First-principles data

DFT (PBE) run on Mn3Fe (space group No. 194) finished: calculated band gap = 0.0 eV
hybrid DFT (HSE06) run on TlLuF6 (space group No. 148) finished: calculated band gap = 5.8 eV
r2SCANh run on Mg4SiTe6 (space group No. 9) finished: calculated band gap = 1.6 eV
hybrid DFT (HSE06) run on RbCuO (space group No. 63) finished: calculated band gap = 2.4 eV
DFT (PBE) run on TiV2Al (space group Fm-3m) finished: calculated band gap = 0.0 eV
DFT (PBEsol) run on Ti3O (space group No. 166) finished: calculated band gap = 0.0 eV
DFT (PBE) run on LiHSe (space group No. 176) finished: calculated band gap = 3.2 eV
hybrid DFT (HSE06) run on Li2CaSc2O5 (space group No. 8) finished: calculated band gap = 5.7 eV
hybrid DFT (HSE06) run on B2AsP (space group No. 115) finished: calculated band gap = 1.6 eV
hybrid DFT (HSE06) run on Ag3VO4 (space group No. 122) finished: calculated band gap = 2.0 eV
r2SCAN+D4 run on AgBiS2 (space group No. 5) finished: calculated band gap = 0.8 eV [experimental value: AgBiS2 (cubic distorted rocksalt, Fm-3m): optical gap 0.9 eV (bulk)]
DFT (PBE) run on Mn3NiPd2 (space group P4/mmm) finished: calculated band gap = 0.0 eV
r2SCAN+U run on AgNiO2 (space group No. 12) finished: calculated band gap = 0.0 eV
hybrid DFT (HSE06) run on CsNO2 (space group No. 152) finished: calculated band gap = 4.3 eV
DFT (r2SCAN) run on Pd8Zn (space group No. 139) finished: calculated band gap = 0.0 eV
r2SCAN+rVV10 run on PtBr4 (space group No. 14) finished: calculated band gap = 1.2 eV